Relaxed structures from a DFT study of Ge on Al's site at the threading edge (a-type) dislocation in AlN (P63mc)

They can include metastable forms and reference structures, such as a clean host or a free molecule. Learned potentials proposed many of the starting structures, and made any amorphous part.

The defect in the dipole's cell (Al339GeN340, net moment 1 μB), relaxed in r2SCAN:
680
Lattice="26.4386 0 -0.0002 1.6211 26.9622 -0.0001 0 0 9.9566" pbc="T T T"
Al 16.817 22.178 0.004
Al 18.697 24.674 0.002
Ge 20.006 21.892 0.051
N 9.006 9.053 1.821
N 22.251 16.179 1.83
N 23.646 18.916 1.828
N 22.149 0.127 1.899
N 18.882 0.191 1.904
N 25.448 0.22 1.898
N 2.339 0.395 1.896
N 15.548 0.397 1.899
N 5.661 0.576 1.898
N 12.235 0.586 1.9
N 8.951 0.666 1.9
N 20.545 2.811 1.896
N 23.774 2.805 1.895
N 0.606 2.901 1.896
N 17.298 2.909 1.899
N 3.923 3.073 1.897
N 13.989 3.099 1.899
N 7.284 3.289 1.9
N 10.634 3.31 1.902
N 18.995 5.52 1.893
N 22.172 5.465 1.891
N 25.356 5.492 1.892
N 2.141 5.609 1.896
N 15.788 5.654 1.899
N 5.434 5.826 1.904
N 12.5 5.883 1.907
N 8.989 6.241 1.932
N 20.664 8.184 1.883
N 23.726 8.159 1.881
N 26.783 8.236 1.881
N 17.627 8.302 1.884
N 3.35 8.419 1.879
N 14.648 8.496 1.881
N 6.237 8.708 1.857
N 11.784 8.776 1.856
N 22.211 10.867 1.872
N 25.201 10.896 1.872
N 19.236 10.973 1.876
N 1.712 11.072 1.875
N 16.308 11.183 1.88
N 4.617 11.33 1.871
N 13.403 11.404 1.872
N 7.507 11.598 1.858
N 10.502 11.624 1.857
N 23.707 13.547 1.859
N 20.752 13.617 1.865
N 26.63 13.719 1.868
N 17.86 13.882 1.879
N 3.091 13.981 1.874
N 14.936 14.072 1.876
N 6.013 14.209 1.87
N 12.003 14.249 1.871
N 9.006 14.299 1.869
N 25.135 16.336 1.853
N 1.568 16.637 1.873
N 19.415 16.583 1.879
N 4.502 16.849 1.875
N 16.471 16.752 1.877
N 13.516 16.904 1.878
N 7.495 16.965 1.875
N 10.514 16.981 1.876
N 21.091 19.255 1.877
N 26.4 19.279 1.867
N 18.09 19.415 1.874
N 2.901 19.482 1.876
N 5.924 19.61 1.88
N 12.054 19.647 1.883
N 15.096 19.555 1.883
N 8.987 19.667 1.881
N 24.059 21.745 1.902
N 19.901 22.036 1.863
N 27.386 22.012 1.892
N 4.177 22.188 1.889
N 16.825 22.158 1.897
N 7.367 22.297 1.889
N 10.533 22.327 1.889
N 13.684 22.278 1.891
N 22.108 24.391 1.908
N 25.479 24.483 1.903
N 2.391 24.689 1.896
N 18.707 24.681 1.904
N 5.688 24.86 1.894
N 15.415 24.852 1.899
N 8.941 24.961 1.895
N 12.171 24.959 1.896
Al 22.253 17.895 2.438
Al 22.717 20.425 2.447
Al 22.156 1.942 2.474
Al 18.908 2.005 2.476
Al 25.426 2.021 2.475
Al 2.297 2.186 2.476
Al 15.604 2.193 2.477
Al 5.633 2.376 2.477
Al 12.278 2.392 2.477
Al 8.96 2.479 2.477
Al 20.572 4.613 2.477
Al 23.768 4.605 2.476
Al 0.553 4.695 2.478
Al 17.365 4.711 2.478
Al 3.824 4.859 2.481
Al 14.101 4.891 2.481
Al 7.173 5.073 2.504
Al 10.736 5.107 2.496
Al 19.108 7.319 2.48
Al 22.188 7.261 2.478
Al 25.279 7.288 2.479
Al 1.914 7.401 2.482
Al 16.062 7.45 2.483
Al 4.922 7.592 2.485
Al 13.083 7.647 2.485
Al 7.766 7.902 2.488
Al 10.278 7.95 2.496
Al 23.715 9.949 2.476
Al 20.695 9.976 2.478
Al 26.726 10.028 2.478
Al 17.709 10.101 2.479
Al 3.248 10.216 2.477
Al 14.776 10.3 2.478
Al 6.151 10.488 2.473
Al 11.879 10.548 2.475
Al 9.011 10.751 2.473
Al 22.213 12.644 2.472
Al 25.21 12.674 2.473
Al 19.24 12.761 2.476
Al 1.713 12.863 2.474
Al 16.336 12.989 2.476
Al 4.619 13.119 2.474
Al 13.417 13.191 2.476
Al 7.53 13.35 2.477
Al 10.494 13.373 2.478
Al 23.727 15.303 2.466
Al 20.737 15.387 2.47
Al 26.649 15.5 2.471
Al 17.884 15.691 2.473
Al 3.098 15.774 2.474
Al 14.95 15.864 2.476
Al 6.027 15.983 2.477
Al 11.996 16.022 2.478
Al 9.008 16.068 2.478
Al 25.111 18.097 2.462
Al 1.495 18.431 2.473
Al 19.538 18.415 2.462
Al 16.554 18.542 2.476
Al 4.447 18.633 2.475
Al 7.469 18.745 2.476
Al 13.551 18.687 2.477
Al 10.515 18.761 2.477
Al 25.854 21.008 2.456
Al 18.356 21.183 2.459
Al 2.624 21.251 2.467
Al 15.22 21.34 2.474
Al 5.803 21.391 2.471
Al 12.095 21.432 2.475
Al 8.958 21.451 2.474
Al 23.837 23.553 2.468
Al 20.33 23.725 2.455
Al 27.215 23.791 2.469
Al 17.011 23.941 2.473
Al 4.081 23.971 2.471
Al 7.335 24.085 2.473
Al 10.553 24.118 2.474
Al 13.764 24.068 2.474
Al 22.129 26.239 2.471
Al 25.439 26.295 2.472
Al 2.334 26.478 2.473
Al 18.788 26.463 2.473
Al 15.473 26.647 2.475
Al 5.655 26.652 2.473
Al 8.941 26.76 2.474
Al 12.196 26.759 2.475
N 7.733 7.82 4.343
N 10.307 7.848 4.345
N 9.015 10.721 4.33
N 23.736 15.277 4.34
N 20.716 15.352 4.348
N 22.242 17.842 4.302
N 25.104 18.08 4.329
N 18.905 2.025 4.388
N 22.156 1.96 4.387
N 25.428 2.046 4.385
N 2.299 2.216 4.386
N 15.604 2.217 4.388
N 5.639 2.405 4.39
N 12.276 2.415 4.392
N 8.962 2.501 4.392
N 20.573 4.623 4.381
N 23.768 4.618 4.38
N 0.55 4.713 4.381
N 17.368 4.723 4.384
N 3.822 4.882 4.386
N 14.107 4.909 4.388
N 7.197 5.111 4.393
N 10.729 5.133 4.395
N 19.113 7.314 4.372
N 22.188 7.261 4.372
N 25.276 7.288 4.371
N 1.902 7.395 4.369
N 16.077 7.437 4.371
N 4.893 7.57 4.363
N 13.117 7.618 4.364
N 23.716 9.94 4.364
N 20.692 9.964 4.366
N 26.733 10.015 4.364
N 17.702 10.081 4.368
N 3.255 10.197 4.365
N 14.773 10.277 4.368
N 6.157 10.46 4.355
N 11.877 10.516 4.355
N 22.21 12.628 4.357
N 19.222 12.736 4.361
N 25.222 12.656 4.356
N 1.731 12.843 4.362
N 16.322 12.964 4.368
N 4.636 13.097 4.362
N 13.405 13.168 4.364
N 7.541 13.329 4.352
N 10.489 13.353 4.353
N 26.662 15.482 4.354
N 17.87 15.664 4.366
N 3.111 15.754 4.363
N 14.94 15.846 4.368
N 6.037 15.968 4.362
N 11.99 16.008 4.364
N 9.01 16.057 4.362
N 1.488 18.413 4.363
N 19.517 18.372 4.362
N 16.556 18.533 4.372
N 4.445 18.624 4.368
N 7.469 18.741 4.369
N 13.551 18.68 4.372
N 10.515 18.758 4.37
N 22.659 20.513 4.375
N 25.827 21.02 4.387
N 18.377 21.185 4.365
N 2.611 21.259 4.382
N 15.234 21.342 4.381
N 5.799 21.399 4.379
N 12.1 21.438 4.379
N 8.959 21.458 4.378
N 23.826 23.583 4.396
N 20.344 23.745 4.372
N 27.209 23.817 4.386
N 4.08 23.994 4.384
N 17.019 23.958 4.392
N 7.337 24.103 4.383
N 10.556 24.133 4.383
N 13.769 24.082 4.386
N 22.125 26.258 4.394
N 25.439 26.323 4.389
N 2.336 26.509 4.386
N 18.79 26.49 4.388
N 5.659 26.68 4.386
N 15.473 26.67 4.39
N 8.945 26.782 4.387
N 12.198 26.779 4.388
Al 5.424 5.836 4.941
Al 12.516 5.889 4.939
Al 8.997 6.299 4.863
Al 9.009 8.994 4.943
Al 23.592 18.892 4.935
Al 18.879 0.221 4.964
Al 22.153 0.153 4.963
Al 25.453 0.249 4.962
Al 2.342 0.425 4.963
Al 15.546 0.425 4.968
Al 5.664 0.601 4.962
Al 12.234 0.608 4.964
Al 8.952 0.685 4.962
Al 20.546 2.831 4.963
Al 23.778 2.826 4.962
Al 0.608 2.927 4.961
Al 17.297 2.933 4.962
Al 3.924 3.101 4.96
Al 13.989 3.124 4.961
Al 7.285 3.318 4.954
Al 10.635 3.333 4.955
Al 19 5.53 4.962
Al 22.174 5.475 4.962
Al 25.354 5.505 4.961
Al 2.134 5.623 4.957
Al 15.799 5.664 4.957
Al 20.665 8.181 4.965
Al 23.726 8.159 4.964
Al 26.782 8.233 4.964
Al 17.63 8.293 4.965
Al 3.346 8.407 4.965
Al 14.656 8.479 4.965
Al 6.24 8.677 4.956
Al 11.78 8.737 4.957
Al 22.21 10.857 4.965
Al 25.208 10.886 4.965
Al 19.228 10.957 4.966
Al 1.723 11.056 4.964
Al 16.299 11.161 4.964
Al 4.63 11.308 4.962
Al 13.393 11.38 4.964
Al 7.521 11.57 4.961
Al 10.494 11.595 4.962
Al 23.713 13.532 4.964
Al 20.741 13.596 4.965
Al 26.643 13.704 4.962
Al 17.846 13.856 4.962
Al 3.108 13.959 4.963
Al 14.924 14.05 4.966
Al 6.029 14.188 4.964
Al 11.992 14.229 4.966
Al 9.008 14.283 4.964
Al 22.247 16.158 4.956
Al 25.134 16.322 4.958
Al 19.408 16.543 4.958
Al 1.576 16.615 4.962
Al 16.467 16.731 4.968
Al 4.51 16.832 4.966
Al 13.509 16.887 4.969
Al 7.498 16.954 4.966
Al 10.511 16.971 4.967
Al 21.115 19.129 4.987
Al 26.366 19.253 4.967
Al 18.112 19.39 4.977
Al 2.884 19.469 4.969
Al 15.102 19.543 4.972
Al 5.918 19.606 4.968
Al 12.055 19.642 4.969
Al 8.985 19.664 4.968
Al 24.041 21.75 4.954
Al 27.372 22.023 4.962
Al 4.17 22.2 4.965
Al 16.835 22.165 4.973
Al 7.365 22.307 4.966
Al 10.535 22.335 4.967
Al 13.691 22.283 4.97
Al 22.12 24.425 4.965
Al 25.482 24.512 4.963
Al 2.39 24.715 4.964
Al 18.702 24.712 4.976
Al 5.688 24.882 4.965
Al 15.415 24.872 4.969
Al 8.942 24.978 4.965
Al 12.172 24.974 4.966
Al 19.85 22.099 5.057
N 6.237 8.708 6.835
N 11.784 8.776 6.834
N 9.006 9.053 6.799
N 4.616 11.33 6.849
N 13.403 11.404 6.85
N 7.507 11.598 6.836
N 10.502 11.624 6.836
N 23.707 13.547 6.838
N 20.752 13.617 6.843
N 26.63 13.72 6.846
N 6.013 14.209 6.848
N 12.003 14.249 6.849
N 9.006 14.299 6.847
N 22.252 16.18 6.813
N 25.135 16.337 6.831
N 23.643 18.914 6.79
N 26.4 19.279 6.847
N 19.959 21.99 6.83
N 22.148 0.126 6.88
N 18.882 0.191 6.881
N 25.448 0.22 6.877
N 2.339 0.395 6.875
N 15.552 0.393 6.88
N 5.662 0.576 6.876
N 12.236 0.585 6.878
N 8.951 0.665 6.878
N 20.545 2.811 6.874
N 23.774 2.804 6.874
N 0.606 2.901 6.874
N 17.298 2.909 6.877
N 3.923 3.073 6.875
N 13.99 3.098 6.878
N 7.284 3.289 6.878
N 10.635 3.31 6.88
N 18.995 5.52 6.872
N 22.172 5.465 6.869
N 25.356 5.492 6.87
N 2.141 5.609 6.874
N 15.788 5.654 6.878
N 5.434 5.826 6.882
N 12.5 5.882 6.886
N 8.989 6.241 6.91
N 20.664 8.184 6.861
N 23.726 8.159 6.86
N 26.783 8.236 6.86
N 17.627 8.302 6.863
N 3.35 8.419 6.857
N 14.648 8.496 6.859
N 22.211 10.866 6.851
N 25.201 10.896 6.85
N 19.236 10.972 6.854
N 1.712 11.072 6.853
N 16.307 11.182 6.858
N 17.859 13.88 6.857
N 3.091 13.981 6.852
N 14.936 14.072 6.854
N 1.568 16.637 6.852
N 19.411 16.576 6.856
N 4.502 16.849 6.853
N 16.47 16.751 6.856
N 13.516 16.904 6.856
N 7.495 16.965 6.853
N 10.514 16.981 6.854
N 21.084 19.227 6.859
N 18.092 19.412 6.854
N 2.901 19.482 6.854
N 5.924 19.61 6.858
N 12.054 19.647 6.861
N 15.097 19.555 6.861
N 8.987 19.667 6.86
N 24.066 21.748 6.87
N 27.388 22.013 6.867
N 4.177 22.189 6.867
N 16.838 22.152 6.866
N 7.368 22.297 6.867
N 10.535 22.327 6.867
N 13.689 22.277 6.869
N 22.108 24.389 6.89
N 25.48 24.484 6.881
N 2.392 24.689 6.873
N 18.717 24.67 6.883
N 15.417 24.849 6.876
N 5.688 24.86 6.872
N 8.941 24.961 6.873
N 12.172 24.958 6.874
Al 23.728 15.303 7.446
Al 20.736 15.386 7.45
Al 26.648 15.5 7.449
Al 22.258 17.895 7.434
Al 25.108 18.1 7.439
Al 22.734 20.433 7.424
Al 25.858 21.011 7.434
Al 18.391 21.187 7.422
Al 2.624 21.251 7.444
Al 5.804 21.391 7.449
Al 23.839 23.552 7.445
Al 20.339 23.673 7.434
Al 27.216 23.791 7.447
Al 17.015 23.935 7.448
Al 4.082 23.971 7.449
Al 22.125 26.234 7.448
Al 25.439 26.295 7.45
Al 22.155 1.941 7.453
Al 18.907 2.003 7.454
Al 25.426 2.021 7.453
Al 2.297 2.186 7.454
Al 15.606 2.19 7.456
Al 5.633 2.376 7.455
Al 12.278 2.391 7.455
Al 8.96 2.479 7.455
Al 20.572 4.612 7.455
Al 23.768 4.605 7.455
Al 0.552 4.695 7.456
Al 17.365 4.71 7.456
Al 3.824 4.859 7.459
Al 14.101 4.89 7.459
Al 7.173 5.073 7.483
Al 10.736 5.106 7.475
Al 19.108 7.319 7.459
Al 22.188 7.261 7.457
Al 25.279 7.288 7.457
Al 1.914 7.401 7.46
Al 16.062 7.45 7.461
Al 4.922 7.592 7.463
Al 13.083 7.647 7.463
Al 7.766 7.902 7.466
Al 10.278 7.95 7.474
Al 23.715 9.949 7.455
Al 20.695 9.976 7.456
Al 26.726 10.028 7.456
Al 17.709 10.101 7.458
Al 3.248 10.216 7.455
Al 14.776 10.3 7.456
Al 6.151 10.488 7.451
Al 11.879 10.547 7.453
Al 9.011 10.751 7.451
Al 22.213 12.644 7.451
Al 25.21 12.674 7.452
Al 19.24 12.761 7.455
Al 1.713 12.864 7.452
Al 16.335 12.988 7.454
Al 4.619 13.119 7.452
Al 13.417 13.191 7.454
Al 7.53 13.35 7.455
Al 10.494 13.373 7.456
Al 17.882 15.688 7.454
Al 3.097 15.774 7.453
Al 14.95 15.864 7.455
Al 6.027 15.983 7.455
Al 11.996 16.022 7.456
Al 9.008 16.068 7.456
Al 1.495 18.431 7.452
Al 19.529 18.403 7.454
Al 16.554 18.543 7.453
Al 4.447 18.633 7.454
Al 7.469 18.745 7.454
Al 13.551 18.688 7.455
Al 10.516 18.762 7.455
Al 15.23 21.34 7.451
Al 12.097 21.432 7.453
Al 8.959 21.451 7.452
Al 7.336 24.085 7.451
Al 10.553 24.118 7.452
Al 13.766 24.067 7.452
Al 2.334 26.478 7.451
Al 18.793 26.452 7.456
Al 15.474 26.645 7.453
Al 5.655 26.652 7.451
Al 8.942 26.759 7.452
Al 12.197 26.758 7.453
N 25.275 7.287 9.349
N 1.902 7.395 9.347
N 16.078 7.437 9.349
N 4.893 7.57 9.341
N 13.118 7.617 9.343
N 7.733 7.82 9.321
N 10.307 7.848 9.323
N 23.716 9.94 9.343
N 20.692 9.964 9.344
N 26.732 10.015 9.343
N 17.703 10.082 9.346
N 3.255 10.197 9.343
N 14.773 10.277 9.346
N 6.157 10.46 9.333
N 11.877 10.516 9.333
N 9.015 10.721 9.308
N 22.21 12.63 9.335
N 19.223 12.737 9.34
N 25.221 12.658 9.335
N 1.731 12.843 9.34
N 16.323 12.964 9.346
N 4.636 13.097 9.34
N 13.405 13.168 9.342
N 7.541 13.329 9.331
N 10.489 13.352 9.331
N 23.731 15.284 9.319
N 20.715 15.355 9.326
N 26.662 15.48 9.332
N 17.871 15.666 9.346
N 3.111 15.754 9.342
N 14.939 15.845 9.346
N 6.037 15.968 9.34
N 11.989 16.008 9.342
N 9.009 16.056 9.34
N 22.22 17.867 9.295
N 25.106 18.075 9.307
N 1.491 18.412 9.341
N 19.511 18.378 9.346
N 16.546 18.53 9.349
N 4.447 18.624 9.346
N 7.469 18.74 9.348
N 10.514 18.757 9.349
N 22.771 20.496 9.332
N 18.316 21.193 9.343
N 18.903 2.018 9.367
N 22.154 1.957 9.365
N 25.428 2.046 9.363
N 2.299 2.216 9.364
N 15.607 2.211 9.367
N 5.639 2.405 9.369
N 12.276 2.415 9.37
N 8.962 2.502 9.37
N 20.572 4.622 9.36
N 23.767 4.617 9.359
N 0.55 4.713 9.359
N 17.368 4.721 9.362
N 3.822 4.882 9.364
N 14.108 4.907 9.366
N 7.198 5.111 9.371
N 10.729 5.132 9.373
N 19.113 7.313 9.351
N 22.188 7.26 9.35
N 13.548 18.68 9.35
N 25.854 21.025 9.365
N 2.618 21.259 9.36
N 15.226 21.344 9.359
N 5.8 21.399 9.357
N 12.097 21.437 9.357
N 8.958 21.458 9.356
N 23.838 23.577 9.376
N 20.341 23.694 9.373
N 27.214 23.818 9.365
N 4.081 23.995 9.362
N 17.009 23.959 9.368
N 7.337 24.104 9.361
N 10.555 24.133 9.361
N 13.766 24.083 9.364
N 22.119 26.244 9.372
N 25.44 26.322 9.367
N 2.336 26.51 9.364
N 18.795 26.465 9.37
N 5.659 26.681 9.365
N 15.472 26.671 9.368
N 8.945 26.782 9.365
N 12.197 26.78 9.366
Al 8.997 6.299 9.841
Al 22.152 0.149 9.939
Al 18.877 0.212 9.943
Al 25.453 0.249 9.94
Al 2.342 0.426 9.941
Al 15.549 0.416 9.944
Al 5.664 0.601 9.941
Al 12.233 0.608 9.942
Al 8.952 0.685 9.94
Al 20.544 2.828 9.941
Al 23.777 2.825 9.94
Al 0.608 2.928 9.94
Al 17.297 2.93 9.941
Al 3.924 3.101 9.938
Al 13.991 3.121 9.939
Al 7.285 3.319 9.933
Al 10.635 3.333 9.933
Al 19 5.529 9.94
Al 22.173 5.475 9.94
Al 25.354 5.505 9.939
Al 2.133 5.623 9.935
Al 15.8 5.663 9.935
Al 5.424 5.836 9.92
Al 12.516 5.889 9.917
Al 20.665 8.181 9.943
Al 23.726 8.159 9.942
Al 26.781 8.233 9.942
Al 17.631 8.293 9.944
Al 3.346 8.407 9.943
Al 14.656 8.479 9.943
Al 6.24 8.677 9.934
Al 11.78 8.737 9.935
Al 9.009 8.994 9.921
Al 22.21 10.858 9.944
Al 25.207 10.887 9.943
Al 19.228 10.958 9.944
Al 1.723 11.056 9.943
Al 16.299 11.162 9.943
Al 4.63 11.308 9.94
Al 13.393 11.379 9.943
Al 7.521 11.57 9.939
Al 10.494 11.595 9.94
Al 23.71 13.537 9.942
Al 20.741 13.6 9.943
Al 26.643 13.703 9.941
Al 17.847 13.858 9.941
Al 3.108 13.959 9.941
Al 14.924 14.049 9.944
Al 6.029 14.188 9.942
Al 11.992 14.228 9.944
Al 9.008 14.283 9.942
Al 22.24 16.173 9.931
Al 25.136 16.32 9.937
Al 1.576 16.615 9.94
Al 19.411 16.555 9.937
Al 16.465 16.729 9.946
Al 4.51 16.832 9.945
Al 13.509 16.887 9.947
Al 7.498 16.954 9.945
Al 10.511 16.97 9.945
Al 23.596 18.885 9.924
Al 21.106 19.236 9.932
Al 26.369 19.253 9.942
Al 2.886 19.469 9.947
Al 15.096 19.545 9.95
Al 5.918 19.606 9.947
Al 12.053 19.642 9.947
Al 8.985 19.664 9.946
Al 24.077 21.742 9.933
Al 27.384 22.025 9.942
Al 4.173 22.201 9.944
Al 7.366 22.307 9.944
Al 10.533 22.335 9.945
Al 13.685 22.284 9.947
Al 22.137 24.413 9.946
Al 25.487 24.512 9.941
Al 2.392 24.717 9.943
Al 5.689 24.883 9.943
Al 15.411 24.874 9.946
Al 8.942 24.979 9.943
Al 12.17 24.975 9.944
Al 18.097 19.384 9.951
